Calculated properties

Fe9Co7 (Pm-3m), under uniaxial strain of -0.8% in the [110] direction by GGA-PBE -> DOS near EF (about ±0.4 eV) 0.629 states/eV per atom, spin polarisation near the Fermi level -45.26 %, maximum atom-resolved spin moment 2.759 μ_B, ΔE vs. the undeformed cell 0.622 meV per atom, uniaxial stress (+ tensile, − compressive) -2.085 GPa
Si5C7 (Cm) by LDA -> DOS near EF (about ±0.4 eV) 0.095 states/eV per atom
WRu (R-3m) by GGA-PBE -> DOS near EF (about ±0.4 eV) 0.950 states/eV per atom
Mo4S3Te5 (Pm), under biaxial strain of +1.5% in the (001) plane by vdW-DF-cx -> DOS near EF (about ±0.4 eV) 0.387 states/eV per atom
Nb5N6 (P63/mcm), under biaxial strain of +3% in the (11-20) plane by GGA-PBE -> DOS near EF (about ±0.4 eV) 0.297 states/eV per atom
YbC6 (P63/mmc), under biaxial strain of -0.75% in the (0001) plane by r²SCAN -> DOS near EF (about ±0.4 eV) 0.304 states/eV per atom, ΔE vs. the undeformed cell 3.016 meV per atom, direction-averaged in-plane stress σip (positive for tension) -6.237 GPa
CoPt2Ni3Si6 (P4mm) by LDA (VWN) -> DOS near EF (about ±0.4 eV) 0.287 states/eV per atom
PdNi2 (I4/mmm), ferromagnetic configuration by WC -> DOS near EF (about ±0.4 eV) 1.523 states/eV per atom, spin polarisation near the Fermi level -61.88 %, maximum atom-resolved spin moment 0.745 μ_B